Calculated properties

formula & space group & functional & remark & ΔE_mix vs. C2/m MgSn2O3 and C2/m MgGe2O3 [meV/atom] \\
\hline
ordered MgSn0.5Ge1.5O3 & Cm & DFT (r2SCAN) & doubtful: the cell and its end members may not have kept one structure & 15.47 \\
GeMgO3Sn & Cm & hybrid DFT (HSE06) & doubtful: it includes the strain energy of another functional's geometry & 14.96 \\
Mg2Sn3GeO6 & Cm & DFT (r2SCAN) & doubtful: the cell and its end members may not have kept one structure & -1.961 \\